DFT results

Al₅Cu₃ (Pm) (under uniaxial strain of -1% in the [100] direction) was studied in MACE-MPA-0 (machine-learned potential), where its volume equals 14 Å³ per atom.

Within rigid-ion Morse (force field), BST50 (BaSrTi₂O₆) (Amm2) (biaxial ε∥ = +0.5%, (010) plane) (remark: doubtful) is found to have a volume of 13 Å³ per atom.